First-principles data

Formula & Symmetry & System & Method & Remark & Result \\
\hline
transition state for diffusion of O into the Si-terminated tetragonal WSi2(112) surface & - & the most weakly bound atom of an adsorbed layer of 9.7 O atoms/nm² (8 per cell), with the others left on the surface, between its most stable site on the surface and that up to 2.15 Å deep & rev-vdW-DF2 & the layer reconstructs the surface, and other reconstructions may be lower & perpendicular height of oxygen measured from the outermost atoms of the clean surface -0.16 Å; shortest d(O–Si) 1.82 Å; shortest d(O–W) 2.24 Å; shortest distance from this oxygen atom to another oxygen atom of the layer 2.59 Å; Bader charge on O -1.58 e \\
amorphous In-Ga-Zn oxide (In:Ga:Zn = 2:2:1) & - & O atom (bonded to 4 In; 3.95 Å from the defect) at interstitial H (charge +1; as a hydroxyl; nearest metals Zn at 2.4 Å, In at 2.4 Å, Zn at 2.6 Å, Ga at 2.7 Å and Zn at 2.9 Å) & r2SCAN meta-GGA & not checked against measurements; a learned potential made the glass; without the cell's charged background, about 0.2 eV higher per unit of positive charge; with the core hole its sign may differ & initial-state oxygen 1s core-electron binding energy minus its mean value in the film without defects 0.39 eV; change in the atom's initial-state O 1s binding energy on introducing the defect 0.10 eV \\
loss of Cl⁻ from IrCl2 on gas-phase electron attachment to leave neutral IrCl & - & - & B2GP-PLYP-D3(BJ)//ωB97X-D3(BJ) & not checked against measurements & thermodynamic energy threshold E_thr at 0 K 0.40 eV \\
aqueous-phase reaction of HCl with Si(SiH3)(OH)2-SiH3 (Si cluster model) that breaks the Si-Si bond & - & 3 further explicit waters, etchant at 1 mol/L, its parts already together, direct path with no adduct & r2SCAN-D4/SMD//B3LYP-D4 & this method missed its lab check & maximum Gibbs energy rise from the reactants or any minimum to a later transition state at 25 °C 110.4 kJ mol⁻¹; log₁₀(k_TST/s⁻¹) per bond (25 °C, [preassociated etchant] = 1 M) -6.5 \\
pristine C54 TiSi2(001) & - & Si atom (bonded to 4 Cl) of intact adsorbed SiCl4, coverage 0.64 per nm² & PBEsol ΔSCF on r2SCAN+rVV10 geometries & not checked against measurements; the thin slab distorts; the surface is metastable, as it has a lower form; at best metastable, as a reacted form is lower & ΔE_B(Si 2p3/2) relative to Si bound to 4 Cl in SiCl4(g), with the adsorbate-free work function φ added to the Fermi-referenced E_B -2.95 eV \\
gaseous MeSH & - & name: methanethiol & ωB97M-V//ωB97X-D3(BJ) & - & S 3p AO contribution to the ionized MO (vertical ionization) 92 %; H 1s AO contribution to the ionized MO (vertical ionization) 6 %; root-mean-square (RMS) radius of the orbital from which the electron is removed in vertical ionization 1.4 Å \\
the gas-phase dissociative ionization e⁻ + SnI4 → SnI3 + I⁺ + 2 e⁻ & - & - & B2GP-PLYP-D3(BJ)//ωB97X-D3(BJ) & not checked against measurements & thermodynamic energy threshold E_thr at 0 K 12.56 eV \\
the reaction CH3C* → CH3* + C* on Ir(111) & - & - & harmonic transition-state theory on RPBE//rev-vdW-DF2 & - & log10 of the rate constant of the forward reaction in s⁻¹ at 200 °C -6.5; log10 of the rate constant of the forward reaction in s⁻¹ at 300 °C -3.0; log10 of the rate constant of the forward reaction in s⁻¹ at 400 °C -0.5; 300 °C reverse rate constant per site at unit coverages, log10(k/s⁻¹) 5.2 \\
interstitial H near the Si(111)/SiO2 interface & - & 0.1 Å into the amorphous SiO2 from interface 2, bonded to 2 Si at charge +1, bonded to 1 Si at charge -1 & HSE06 hybrid DFT & one site in one model; this method missed its lab check; includes rebonding & ΔQ = (Σ m_i ΔR_i²)^½ between charge states +1 and -1 5.8 amu^½ Å \\
vdW heterojunction of 1L SnS2 on 1L GaS with antiparallel AbbA-BaC stacking order & - & sites lettered from the bottom, anions in capitals, strained to a common lattice & HSE06-D3(BJ) on r2SCAN+rVV10 geometries & not checked against measurements & potential step (top vacuum minus bottom vacuum) -13.0 mV \\
[1-100](11-24) symmetric tilt GB (tilt axis, then GB plane) in hcp Ti & - & - & LAK + Landauer transport & the same calculation in r2SCAN missed its lab check; the boundary changed form in its last relaxation & resistance-area product 7.79 fΩ m²; mean electron reflectivity 83.2 %; Landauer conductance divided by cross-sectional area 0.1068 ×10¹⁵ S/m² \\
the gas-phase reaction Cu(hfac)(NMe3) → Cu(hfac) + NMe3 & - & hfac: hexafluoroacetylacetonato & a collision-limit estimate on ωB97M(2)//PBE0-D3(BJ) & not checked against measurements & upper bound on log10(k∞/s⁻¹) at 200 °C 0.6; upper bound on log10(k∞/s⁻¹) at 300 °C 3.8; upper bound on log10(k∞/s⁻¹) at 400 °C 6.0 \\
orthorhombic disilicon dinitride oxide (Si2ON2) & Cmc21, No. 36 & tantalum interstitial defect & HSE06 hybrid DFT & a lower state may be missing; spin-orbit coupling matters here, and is left out; less sure for a partly filled d or f shell; a charge may not be stable; the carriers may be the host's own; the host's gap may be too narrow; this method missed its lab check & (3+/4+) thermodynamic transition level above the valence band edge 0.17 eV; (3+/4+) thermodynamic transition level below the conduction band edge 6.42 eV \\
gas-phase reaction [InBr3]2 → 2 InBr3 & - & - & ωB97M-V//PBE0-D3(BJ) & - & dissociation enthalpy at 298 K 110.6 kJ mol⁻¹; reaction Gibbs free energy at 298 K and 1 bar 59 kJ mol⁻¹; reaction Gibbs free energy at 500 K and 1 bar 21 kJ mol⁻¹; reaction Gibbs free energy at 700 K and 1 bar -17 kJ mol⁻¹ \\
hexagonal vanadium disilicide (VSi2) & P6222, No. 180 & off-center substitutional N at the V site & r2SCAN + defect scattering theory & not checked against measurements; only the initial slope, as a whole at.% may add far less; another form has nearly the same energy & orientationally averaged specific residual resistivity (dilute limit) 72.8 μΩ cm per at.%; a-axis residual resistivity per atomic percent in the dilute limit 91.6 μΩ cm per at.%; c-axis residual resistivity per atomic percent in the dilute limit 35.2 μΩ cm per at.% \\
silicon-I & - & substitutional nitrogen atom, net spin 1 μB at charge 0 and 0 μB at charge -1 & r2SCAN meta-GGA & this method missed its lab check & (-/0) thermodynamic transition level above the valence band edge 0.69 eV; (-/0) thermodynamic transition level below the conduction band edge 0.09 eV \\